Computed values

[rigid-ion Morse (force field)] Ca4SrO5 [I4/m]: lowest zone-centre optic mode frequency (negative when imaginary) = 146.9 cm-1
[HSEsol] Li3In [Fm-3m], at 3 GPa: lowest zone-centre optic mode frequency (negative when imaginary) = 235.2 cm-1
[DFT (LDA)] VRu2Ga [Fm-3m]: lowest zone-centre optic mode frequency (negative when imaginary) = 177.8 cm-1
[DFT (r2SCAN)] BeZn3S2Se2 [Cmm2], +1% biaxial strain in the (001) plane: lowest zone-centre optic mode frequency (negative when imaginary) = 83.74 cm-1, ⟨ε_∞⟩ = 5.744, directionally averaged long-wavelength refractive index = 2.397
[optB86b-vdW] L12 Fe3Ga, +2% biaxial strain in the (001) plane: lowest zone-centre optic mode frequency (negative when imaginary) = 173.7 cm-1
[DFT-PBEsol] nickel(II) tungstate [P2/c], -1% biaxial strain in the (001) plane (remark: not the ground state): lowest zone-centre optic mode frequency (negative when imaginary) = 98.80 cm-1
[DFT (r2SCAN)] Al5P4Sb [R3m], +0.5% biaxial strain in the (0001) plane: lowest zone-centre optic mode frequency (negative when imaginary) = 53.73 cm-1, average κ_L at room temperature = 36.07 W/m·K, κ_lat ⊥ c at room temperature = 47.95 W/m·K, average κ_L at room temperature (isotopically pure) = 36.38 W/m·K
[DFT (r2SCAN)] MgHg4Se5 [R3m], on the lattice of MgCd4Se5: lowest zone-centre optic mode frequency (negative when imaginary) = 16.27 cm-1
[DFT-PBEsol] AuRhSe2 [R-3m]: lowest zone-centre optic mode frequency (negative when imaginary) = 64.78 cm-1
[r²SCAN+D3(BJ)] Nb3WS8 [C2/m]: lowest zone-centre optic mode frequency (negative when imaginary) = 70.85 cm-1
[DFT (r2SCAN)] TiCo2Ga [Fm-3m], +3% biaxial strain in the (001) plane: lowest zone-centre optic mode frequency (negative when imaginary) = 202.1 cm-1
[DFT-PBEsol] c-boron phosphide, +1% uniaxial strain along [110]: lowest zone-centre optic mode frequency (negative when imaginary) = 797.9 cm-1, ⟨ε_∞⟩ = 9.343, directionally averaged long-wavelength refractive index = 3.057; vs observed: unstrained BP (F-43m): refractive index = 3 (at 632.8 nm, 298 K, Brewster angle); unstrained BP (zincblende, F-43m): electronic permittivity = 8.6
[MACE-MPA-0 (machine-learned potential)] Ca8CdPd3 [P422]: lowest zone-centre optic mode frequency (negative when imaginary) = 13.72 cm-1
[PET-OMat-S (machine-learned potential)] Al4BAs3Sb2 [R3m]: lowest zone-centre optic mode frequency (negative when imaginary) = 37.61 cm-1
[PET-MAD-S 1.6 (machine-learned potential)] chalcopyrite zinc tin nitride [I-42d], +1% biaxial strain in the (001) plane, other dimensions held: lowest zone-centre optic mode frequency (negative when imaginary) = 146.7 cm-1
[DFT (r2SCAN)] Ba6SnS8 [Fm-3m]: lowest zone-centre optic mode frequency (negative when imaginary) = 50.26 cm-1, ⟨ε_∞⟩ = 4.377, directionally averaged long-wavelength refractive index = 2.092, optical anisotropy Δn (n_e − n_o) = 0.000
[MACE-MPA-0+D3(BJ) (machine-learned potential)] SrNbSbO6 [Cm]: lowest zone-centre optic mode frequency (negative when imaginary) = 97.91 cm-1
[DFT-PBEsol] Li3H2F [P-3m1]: lowest zone-centre optic mode frequency (negative when imaginary) = 203.2 cm-1, ⟨ε_∞⟩ = 3.307, directionally averaged long-wavelength refractive index = 1.818, optical anisotropy Δn (n_e − n_o) = -0.106
[MACE-MPA-0+D3(BJ) (machine-learned potential)] Sc4S4TeSe [Imm2]: lowest zone-centre optic mode frequency (negative when imaginary) = -52.65 cm-1
[DFT (r2SCAN)] Au3AgZn2 [P4/mmm]: lowest zone-centre optic mode frequency (negative when imaginary) = 49.40 cm-1
[DFT-PBEsol] LaSc3O6 [R-3]: lowest zone-centre optic mode frequency (negative when imaginary) = 77.79 cm-1, ⟨ε_∞⟩ = 4.503, average κ_L at room temperature = 4.461 W/m·K, κ_lat ⊥ c at room temperature = 4.976 W/m·K, average κ_L at room temperature (isotopically pure) = 4.461 W/m·K, directionally averaged long-wavelength refractive index = 2.122
[DFT-PBEsol] NiMoO3 [R-3], +1% biaxial strain in the (0001) plane: lowest zone-centre optic mode frequency (negative when imaginary) = -96.40 cm-1
[DFT-PBEsol] Mo2Sn3Ge [Fmm2], on the lattice of Mo2Sn3Pb: lowest zone-centre optic mode frequency (negative when imaginary) = 93.24 cm-1
[DFT (r2SCAN)] BeAg2TiS4 [I-42m]: lowest zone-centre optic mode frequency (negative when imaginary) = 48.71 cm-1
[DFT (r2SCAN)] Ca2In3GaTe8 [Pm]: lowest zone-centre optic mode frequency (negative when imaginary) = 24.07 cm-1, ⟨ε_∞⟩ = 8.690, directionally averaged long-wavelength refractive index = 2.948
[rev-vdW-DF2] InGaAl4P2Bi4 [Cm] (remark: doubtful: the pseudopotential, basis or grid may have caused an error): lowest zone-centre optic mode frequency (negative when imaginary) = -31.38 cm-1
[hybrid DFT (HSE06)] Rb2NaKH4 [Cmmm]: lowest zone-centre optic mode frequency (negative when imaginary) = -96.44 cm-1
[DFT (r2SCAN)] Sc6O [P-31m], at 0.5 GPa: lowest zone-centre optic mode frequency (negative when imaginary) = 151.6 cm-1
[DFT (r2SCAN)] In5AlP4As2 [P3m1], +0.8% biaxial strain in the (0001) plane: lowest zone-centre optic mode frequency (negative when imaginary) = 33.43 cm-1
[hybrid DFT (HSE06)] Na2Ga2SSe3 [C2]: lowest zone-centre optic mode frequency (negative when imaginary) = 62.95 cm-1
[hybrid DFT (HSE06)] Ta2AgAl [I4/mmm]: lowest zone-centre optic mode frequency (negative when imaginary) = 109.4 cm-1
[SevenNet-0 (machine-learned potential)] NiCu2In4 [R-3m]: lowest zone-centre optic mode frequency (negative when imaginary) = 60.82 cm-1